Computed values

orthorhombic LuCrO3 (temperature: 300) was studied in Boltzmann equation in r²SCAN+U, where its mean phonon Γ/ω (r2SCAN+U, 300 K) equals 1.5 % and its κC/(κP + κC) at room temperature (r2SCAN+U phonon BTE) equals 4.05 %.